At the DFT-r2SCAN level, substitutional iridium on the cobalt site (site 4 of 5) in Pt7Co5 (Cm, no. 8) (site fraction 1/15) shows a unit-cell edge length a of 11.33 angstrom, a cell parameter along the b axis of 3.817 angstrom, a c-axis lattice parameter of 8.560 angstrom, a ⟨d⟩ from the doped site to its 12 NNs of 2.649 angstrom and a ΔV_atom/V_atom of 0.574 %. According to DFT-r2SCAN, Sc substituting for Mg (site 1 of 2) in Mg2SiO4 (P-3m1) (1 in 8) has a net spin magnetisation per cell of 0.936 μ_B and a maximum site-projected spin moment of 0.657 μ_B. At the DFT (LDA) level, RhKTe2 (P-3m1, no. 164) shows an average electron effective mass of 0.24 m0. According to DFT-HSE06, the (110) RhWV2 surface (P4/mmm, no. 123) (8.6 Å slab) has a N(E) within ~0.2 eV of E_F of 0.632 states/eV per atom. According to DFT-PBEsol, the (001) α-PbCl2-type manganese(II) fluoride surface (13.7 Å slab) (remark: not the ground state) has a magnetization M of 1.67 μB per atom. At the DFT-PBEsol level, substitutional nitrogen on the oxygen site (site 3 of 3) in V2BeO6 (C2, no. 5) (8.33% N-doped) (remark: doubtful) shows a calculated largest gap near E_F of 1.380 eV. At the DFT-PBEsol level, the (101) Co4YBaP4 surface (P4/mmm, no. 123) (3.5 Å slab) shows a γ_surf of 1.54 J m-2. At the DFT-HSE06 level, substitutional oxygen on the bromine site in rock-salt silver bromide (site fraction 1/16) (remark: doubtful: the run may have ended in a false, metastable or unconverged electronic or spin state) shows a calculated largest gap near E_F of 1.450 eV and a calculated ε(lowest unoccupied) − ε(highest occupied) of 0.000 eV. When undoped AgBr (Fm-3m) is measured, the band gap is 2.6 eV (optical excitation energy). At the BEEF-vdW level, a zinc substitutional in rhodium (Rh) (site fraction 1/27) shows a substitutional energy of -0.38 eV. At the DFT-r2SCAN level, Al6CoLa (P4/mmm, no. 123) shows a N(E) within ~0.4 eV of E_F of 0.380 states/eV per atom. At the r2SCAN+D3(BJ) level, an isolated sheet of HfLi2Br6 (P-31m, no. 162) (1-layer-thick film) shows a cleaving energy of 0.20 J m-2. At the OFR2 level, neutral antisite tin on the palladium sublattice in SnGaZn2Pd4 (P4/mmm, no. 123) (32-atom supercell, referenced to the pure elements) (remark: doubtful: it includes the strain energy of another functional's geometry) shows a formation enthalpy of 2.13 eV.